Compound & System & Functional & Remark & Defect concentration giving Δκ_L/κ_L,0 = −10% at 300 K [cm^-3] & Defect concentration giving Δκ_L/κ_L,0 = −50% at 300 K [cm^-3] \\
\hline
zinc-blende GeSi & point defect Ir_Si, ordered model, q = +1, without phonon-carrier scattering & HSE06 (partly with r2SCAN force constants) + T-matrix and Boltzmann transport & the same calculation in r2SCAN missed its lab check on dopants that give free carriers; from a small supercell, whose images affect the defect strongly; the real, disordered material conducts heat much less well & 8.6e+17 & 2.7e+19 \\